Computed values

Formula  Symmetry  Functional  Result
AcNa₅Br₈  I4̄  r2SCAN+rVV10  average volume of sodium atoms by Bader partitioning 10.1 Å^3; average volume of actinium atoms by Bader partitioning 24.1 Å^3; average volume of bromine atoms by Bader partitioning 39.2 Å^3
FeY₂Si₂  Immm  r²SCAN  average volume of yttrium atoms by Bader partitioning 16.3 Å^3; average volume of iron atoms by Bader partitioning 18.6 Å^3; average volume of silicon atoms by Bader partitioning 23.4 Å^3
lead(IV) oxide (PbO₂)  Pnma  r²SCAN  average volume of lead atoms by Bader partitioning 14.0 Å^3; average volume of oxygen atoms by Bader partitioning 13.0 Å^3
Ir₅Rh₂Ni₂  C2/m  r²SCAN  average volume of nickel atoms by Bader partitioning 10.0 Å^3; average volume of rhodium atoms by Bader partitioning 13.6 Å^3; average volume of iridium atoms by Bader partitioning 14.7 Å^3
Ca2ScGaO  P4/mmm  r²SCAN  average volume of calcium atoms by Bader partitioning 13.7 Å^3; average volume of scandium atoms by Bader partitioning 14.7 Å^3; average volume of gallium atoms by Bader partitioning 41.9 Å^3; average volume of oxygen atoms by Bader partitioning 14.0 Å^3
ordered Hf₀.₅Ti₀.₅Se₂  C2/m  r2SCAN+rVV10  average volume of hafnium atoms by Bader partitioning 12.8 Å^3; average volume of titanium atoms by Bader partitioning 9.7 Å^3; average volume of selenium atoms by Bader partitioning 29.9 Å^3
cubic CsClO4  F-43m  r²SCAN  average volume of cesium atoms by Bader partitioning 36.5 Å^3; average volume of chlorine atoms by Bader partitioning 5.6 Å^3; average volume of oxygen atoms by Bader partitioning 17.4 Å^3
K2MoO3(C2O4)·H2O  P21/c  r2SCAN+U+rVV10  average volume of potassium atoms by Bader partitioning 19.2 Å^3; average volume of molybdenum atoms by Bader partitioning 9.0 Å^3; average volume of hydrogen atoms by Bader partitioning 2.2 Å^3; average volume of carbon atoms by Bader partitioning 5.3 Å^3; average volume of oxygen atoms by Bader partitioning 16.8 Å^3
La₂Si  P6̄2m  r²SCAN  average volume of lanthanum atoms by Bader partitioning 27.4 Å^3; average volume of silicon atoms by Bader partitioning 33.5 Å^3
Cs3Sc2CrSe6  C2/m  r2SCAN+rVV10  average volume of cesium atoms by Bader partitioning 33.9 Å^3; average volume of scandium atoms by Bader partitioning 11.0 Å^3; average volume of chromium atoms by Bader partitioning 11.4 Å^3; average volume of selenium atoms by Bader partitioning 33.1 Å^3
MnBC5O5Cl2  Fdd2  r2SCAN+U+rVV10  average volume of manganese atoms by Bader partitioning 8.4 Å^3; average volume of boron atoms by Bader partitioning 6.5 Å^3; average volume of carbon atoms by Bader partitioning 9.9 Å^3; average volume of oxygen atoms by Bader partitioning 19.4 Å^3; average volume of chlorine atoms by Bader partitioning 32.6 Å^3
NiRbPS₄  I4/mcm  r2SCAN+rVV10  average volume of rubidium atoms by Bader partitioning 27.3 Å^3; average volume of nickel atoms by Bader partitioning 16.4 Å^3; average volume of phosphorus atoms by Bader partitioning 10.6 Å^3; average volume of sulfur atoms by Bader partitioning 31.2 Å^3
C20H10N4O2  P-1  r2SCAN+rVV10  average volume of carbon atoms by Bader partitioning 9.6 Å^3; average volume of hydrogen atoms by Bader partitioning 5.2 Å^3; average volume of oxygen atoms by Bader partitioning 16.9 Å^3; average volume of nitrogen atoms by Bader partitioning 17.3 Å^3
ordered SrTe₀.₇₅S₀.₂₅  P2/c  r2SCAN+rVV10  average volume of strontium atoms by Bader partitioning 20.3 Å^3; average volume of tellurium atoms by Bader partitioning 51.6 Å^3; average volume of sulfur atoms by Bader partitioning 40.2 Å^3
IrRhMgY  F4̄3m  r²SCAN  average volume of yttrium atoms by Bader partitioning 13.1 Å^3; average volume of magnesium atoms by Bader partitioning 5.5 Å^3; average volume of rhodium atoms by Bader partitioning 23.4 Å^3; average volume of iridium atoms by Bader partitioning 27.8 Å^3
TaZr₃S₈  R3̄m  r2SCAN+rVV10  average volume of zirconium atoms by Bader partitioning 12.3 Å^3; average volume of tantalum atoms by Bader partitioning 12.2 Å^3; average volume of sulfur atoms by Bader partitioning 27.2 Å^3